Relaxed structures from a DFT study of Si2H6 adsorbed on bare bixbyite Y2O3(111)

They can include metastable forms and reference structures, such as a clean host or a free molecule. Learned potentials proposed many of the starting structures, and made any amorphous part.

A slab (H6O72Si2Y48), relaxed in r2SCAN+rVV10 with the first 40 atoms held:
128
Lattice="14.9658 0 0 -7.4829 12.9608 0 0 0 29" pbc="T T F"
O -0.028 6.558 5
O -1.793 9.699 5
O 1.81 9.658 5.001
O 3.585 6.307 5.317
O -3.818 6.697 5.316
O 0.222 12.912 5.317
O 9.199 3.11 5.449
O 7.665 6.412 5.45
O 10.955 0.029 5.457
O 5.573 3.434 5.451
O 2.027 3.454 5.459
O 9.457 9.473 5.458
Y 7.277 2.026 5.811
Y 9.565 5.29 5.811
Y 5.596 5.64 5.811
Y -0.003 8.639 5.75
Y -1.866 5.791 5.893
Y 3.393 8.45 5.894
Y -1.538 11.675 5.894
Y 11.103 2.109 6.04
Y 3.754 2.286 6.041
Y 1.62 5.535 6.039
Y 7.582 8.562 6.041
Y -3.504 8.785 6.039
Y 1.873 11.597 6.039
Y 0.318 2.337 6.259
Y -5.621 11.512 6.259
Y 5.294 12.068 6.259
O 1.976 0.774 6.368
O 13.301 1.325 6.368
O 7.161 10.857 6.368
O 5.379 0.816 6.641
O 11.563 4.25 6.64
O 5.496 7.889 6.642
O -0.355 4.382 6.806
O 3.86 10.463 6.805
O -3.515 11.072 6.805
O -1.696 7.598 7.076
O 1.743 7.694 7.076
O -0.058 10.624 7.076
O 7.549 2.283 7.976
O 5.681 5.27 7.975
O 9.204 5.401 7.977
O 10.998 1.899 8.213
O 3.624 2.48 8.214
O 7.82 8.576 8.212
O 0.286 2.116 8.441
O 2.011 5.123 8.356
O -4.046 8.646 8.365
O -5.8 11.646 8.442
O 2.032 12.135 8.356
O 5.506 12.164 8.442
Y 2.134 0.874 8.839
Y 5.574 1.336 8.808
Y 13.133 1.416 8.823
Y 11.003 4.162 8.81
Y 5.85 7.458 8.806
Y 7.172 10.67 8.835
Y 0.001 4.334 9.015
Y 7.473 4.316 9.018
Y -3.732 10.786 9.032
Y 3.732 10.803 9.019
Y 9.104 1.177 9.218
Y 3.949 4.473 9.224
Y 1.849 7.235 9.19
Y 9.378 7.296 9.211
Y -2.133 7.742 9.219
Y 0.295 10.922 9.209
O -0.262 6.53 9.588
O 1.978 9.452 9.599
O -1.686 9.926 9.62
O -2.016 3.52 9.694
O 5.443 9.468 9.676
O -3.445 12.94 9.681
O 7.141 0.068 9.811
O 11.319 6.138 9.842
O 3.984 6.729 9.817
O 9.274 3.355 10.045
O 5.747 3.235 10.058
O 7.401 6.359 10.052
O 13.215 0.961 10.961
O 1.686 1.059 10.965
O 7.538 10.975 10.962
O -3.969 10.506 11.249
O 3.611 11.143 11.236
O 0.297 4.268 11.25
O 9.465 0.754 11.394
O 3.375 4.386 11.391
O 9.563 7.828 11.393
O 1.706 7.318 11.584
O -1.979 7.785 11.624
O 0.312 10.759 11.633
Y -0.21 6.344 11.794
Y 2.171 9.539 11.788
Y -1.857 10.057 11.832
Y 7.374 0.067 11.984
Y -1.61 3.057 11.967
Y 11.106 6.418 12.014
Y 3.858 6.529 11.991
Y 5.596 10.002 11.991
Y -3.984 12.812 11.995
Y 11.559 0.192 12.143
Y 1.852 2.86 12.168
Y 9.347 2.992 12.209
Y 5.385 3.339 12.226
Y 7.646 6.609 12.22
Y 9.014 9.928 12.16
Y 7.483 12.95 12.278
O 9.348 5.196 12.529
O 7.284 2.222 12.575
O 5.75 5.516 12.583
O 4 8.61 12.569
O -1.981 12.123 12.553
O 3.796 1.942 12.726
O 11.385 2.364 12.695
O 7.244 8.687 12.709
O -2.031 5.196 12.835
O -0.004 2.068 13.022
O -5.699 11.905 13.034
O 5.662 11.947 13.025
H 0.036 8.535 13.572
H -0.15 5.682 14.077
Si -1.778 5.962 14.315
H -3.298 6.495 14.288
H -2.056 9.3 14.288
Si -1.045 8.213 14.587
H -1.845 5.241 15.608
H -0.413 8.594 15.883

A slab (H6O72Si2Y48), relaxed in r2SCAN+rVV10 with the first 40 atoms held:
128
Lattice="14.9658 0 0 -7.4829 12.9608 0 0 0 29" pbc="T T F"
O -0.028 6.558 5
O -1.793 9.699 5
O 1.81 9.658 5.001
O 3.585 6.307 5.317
O -3.818 6.697 5.316
O 0.222 12.912 5.317
O 9.199 3.11 5.449
O 7.665 6.412 5.45
O 10.955 0.029 5.457
O 5.573 3.434 5.451
O 2.027 3.454 5.459
O 9.457 9.473 5.458
Y 7.277 2.026 5.811
Y 9.565 5.29 5.811
Y 5.596 5.64 5.811
Y -0.003 8.639 5.75
Y -1.866 5.791 5.893
Y 3.393 8.45 5.894
Y -1.538 11.675 5.894
Y 11.103 2.109 6.04
Y 3.754 2.286 6.041
Y 1.62 5.535 6.039
Y 7.582 8.562 6.041
Y -3.504 8.785 6.039
Y 1.873 11.597 6.039
Y 0.318 2.337 6.259
Y -5.621 11.512 6.259
Y 5.294 12.068 6.259
O 1.976 0.774 6.368
O 13.301 1.325 6.368
O 7.161 10.857 6.368
O 5.379 0.816 6.641
O 11.563 4.25 6.64
O 5.496 7.889 6.642
O -0.355 4.382 6.806
O 3.86 10.463 6.805
O -3.515 11.072 6.805
O -1.696 7.598 7.076
O 1.743 7.694 7.076
O -0.058 10.624 7.076
O 7.549 2.284 7.976
O 5.68 5.27 7.975
O 9.204 5.401 7.977
O 10.998 1.899 8.213
O 3.623 2.481 8.214
O 7.819 8.576 8.212
O 0.286 2.116 8.441
O 2.01 5.123 8.356
O -4.047 8.646 8.365
O -5.8 11.647 8.442
O 2.031 12.135 8.356
O 5.506 12.164 8.442
Y 2.134 0.874 8.839
Y 5.574 1.336 8.808
Y 13.132 1.417 8.823
Y 11.002 4.162 8.81
Y 5.849 7.458 8.806
Y 7.172 10.67 8.835
Y 0 4.335 9.015
Y 7.473 4.316 9.018
Y -3.732 10.786 9.032
Y 3.732 10.803 9.019
Y 9.104 1.177 9.218
Y 3.948 4.473 9.225
Y 1.848 7.236 9.191
Y 9.377 7.296 9.211
Y -2.133 7.742 9.218
Y 0.294 10.923 9.209
O -0.263 6.53 9.588
O 1.978 9.452 9.599
O -1.687 9.927 9.62
O -2.017 3.52 9.694
O 5.443 9.468 9.677
O -3.445 12.94 9.682
O 7.141 0.069 9.811
O 11.318 6.138 9.841
O 3.982 6.729 9.817
O 9.274 3.355 10.045
O 5.746 3.235 10.058
O 7.4 6.359 10.052
O 13.214 0.962 10.961
O 1.686 1.059 10.965
O 7.538 10.975 10.962
O -3.97 10.507 11.249
O 3.61 11.144 11.235
O 0.296 4.269 11.251
O 9.465 0.754 11.394
O 3.373 4.386 11.391
O 9.562 7.828 11.392
O 1.703 7.32 11.586
O -1.98 7.785 11.622
O 0.311 10.759 11.633
Y -0.212 6.344 11.795
Y 2.171 9.54 11.788
Y -1.858 10.057 11.832
Y 7.373 0.067 11.984
Y -1.611 3.057 11.967
Y 11.104 6.418 12.013
Y 3.856 6.529 11.992
Y 5.596 10.002 11.991
Y -3.984 12.812 11.995
Y 11.559 0.192 12.143
Y 1.852 2.861 12.168
Y 9.347 2.992 12.209
Y 5.384 3.339 12.226
Y 7.644 6.61 12.22
Y 9.014 9.928 12.161
Y 7.482 12.95 12.279
O 9.346 5.196 12.528
O 7.283 2.223 12.575
O 5.748 5.516 12.583
O 3.999 8.61 12.569
O -1.982 12.124 12.553
O 3.795 1.942 12.726
O 11.384 2.364 12.695
O 7.243 8.688 12.71
O -2.032 5.197 12.836
O -0.005 2.069 13.022
O -5.7 11.906 13.034
O 5.661 11.947 13.025
H 0.013 8.558 13.587
H -0.155 5.696 14.079
Si -1.785 5.965 14.316
H -3.309 6.485 14.289
H -2.098 9.296 14.276
Si -1.076 8.224 14.59
H -1.847 5.244 15.609
H -0.468 8.617 15.894

A slab (H6O72Si2Y48), relaxed in r2SCAN+rVV10 with the first 40 atoms held:
128
Lattice="14.9658 0 0 -7.4829 12.9608 0 0 0 29" pbc="T T F"
O -0.028 6.558 5
O -1.793 9.699 5
O 1.81 9.658 5.001
O 3.585 6.307 5.317
O -3.818 6.697 5.316
O 0.222 12.912 5.317
O 9.199 3.11 5.449
O 7.665 6.412 5.45
O 10.955 0.029 5.457
O 5.573 3.434 5.451
O 2.027 3.454 5.459
O 9.457 9.473 5.458
Y 7.277 2.026 5.811
Y 9.565 5.29 5.811
Y 5.596 5.64 5.811
Y -0.003 8.639 5.75
Y -1.866 5.791 5.893
Y 3.393 8.45 5.894
Y -1.538 11.675 5.894
Y 11.103 2.109 6.04
Y 3.754 2.286 6.041
Y 1.62 5.535 6.039
Y 7.582 8.562 6.041
Y -3.504 8.785 6.039
Y 1.873 11.597 6.039
Y 0.318 2.337 6.259
Y -5.621 11.512 6.259
Y 5.294 12.068 6.259
O 1.976 0.774 6.368
O 13.301 1.325 6.368
O 7.161 10.857 6.368
O 5.379 0.816 6.641
O 11.563 4.25 6.64
O 5.496 7.889 6.642
O -0.355 4.382 6.806
O 3.86 10.463 6.805
O -3.515 11.072 6.805
O -1.696 7.598 7.076
O 1.743 7.694 7.076
O -0.058 10.624 7.076
O 7.542 2.296 7.969
O 5.674 5.275 7.974
O 9.208 5.405 7.975
O 11.002 1.9 8.212
O 3.623 2.486 8.209
O 7.82 8.572 8.209
O 0.277 2.102 8.447
O 1.996 5.135 8.367
O -4.053 8.655 8.356
O -5.807 11.651 8.439
O 2.042 12.136 8.354
O 5.514 12.149 8.435
Y 2.142 0.883 8.81
Y 5.591 1.331 8.822
Y 11.013 4.161 8.809
Y 5.849 7.44 8.799
Y 7.173 10.667 8.805
Y 13.118 1.391 8.87
Y -0.005 4.322 9.025
Y 7.477 4.322 9.012
Y -3.737 10.798 9.015
Y 3.729 10.804 9.018
Y 9.095 1.188 9.197
Y 3.94 4.478 9.217
Y 1.826 7.255 9.215
Y 9.385 7.297 9.222
Y -2.14 7.764 9.201
Y 0.307 10.936 9.218
O -0.293 6.532 9.608
O 2.002 9.461 9.629
O -1.698 9.945 9.582
O 12.949 3.486 9.705
O 5.459 9.449 9.664
O -3.453 12.95 9.673
O 7.157 0.074 9.831
O 11.334 6.152 9.822
O 3.962 6.736 9.817
O 5.748 3.242 10.048
O 9.275 3.385 10.041
O 7.405 6.361 10.055
O 1.683 1.065 10.944
O 13.166 0.87 11.021
O 7.5 10.995 10.954
O 0.342 4.26 11.243
O -3.976 10.534 11.228
O 3.727 11.143 11.237
O 9.492 0.793 11.323
O 3.388 4.382 11.384
O 9.575 7.835 11.389
O 0.294 10.731 11.567
O 1.658 7.34 11.696
O -1.988 7.864 11.664
Y -0.323 6.313 11.789
Y -1.85 10.093 11.769
Y 2.197 9.582 11.864
Y 5.611 9.93 11.889
Y -1.652 3.096 12.005
Y 11.208 6.365 11.994
Y 3.838 6.516 11.988
Y -3.958 12.826 11.979
Y 7.444 0.042 12.074
Y 9.021 9.94 12.124
Y 0.056 0.058 12.158
Y 11.382 0.197 12.221
Y 1.866 2.871 12.15
Y 9.345 3.027 12.21
Y 5.406 3.341 12.215
Y 7.677 6.616 12.22
O 4.058 8.59 12.516
O -1.97 12.142 12.532
O 7.302 2.228 12.56
O -2.041 5.181 12.572
O 9.376 5.224 12.579
O 5.76 5.524 12.57
O 3.805 1.948 12.71
O 11.347 2.347 12.724
O 7.256 8.71 12.709
O 0.018 2.061 13.023
O -5.713 11.927 12.992
O 5.735 11.896 13.283
H 1.697 10.216 14.183
H 0.475 12.106 14.331
Si 1.958 11.724 14.354
Si 5.742 11.723 14.924
H 5.06 10.454 15.297
H 7.141 11.693 15.425
H 5.028 12.864 15.554
H 2.166 11.741 15.835
